formula, theory, remark, result
NbN on twelve Al–N bilayers on −2.4%-strained GaN with In in plane 3 of the channel, PBE, planes in order from the GaN, sheet carrier density 30.5 10¹²/cm²; mean height of the potential barrier 1.83 eV; minimum rumpling of a nitride plane 0.61 Å; depth of the 2DEG in the channel 5.92 Å; intersubband energy separation ΔE 1.19 eV
"TiC-gated GaN with an 8-monolayer nitride barrier (layer sequence 7×Al, 1×Ga) and In in channel monolayer 2 at strain ε = −2.4%", PBE, planes in order from the GaN, sheet carrier density 0.000 10¹²/cm²; mean height of the potential barrier 2.63 eV; minimum rumpling of a nitride plane 0.62 Å
TiN/AlN (9 ML)/GaN at +0% strain with In in channel monolayer 6, LDA, planes in order from the GaN, sheet carrier density 17.7 10¹²/cm²; minimum rumpling of a nitride plane 0.55 Å; depth of the 2DEG in the channel 11.5 Å; intersubband energy separation ΔE 0.698 eV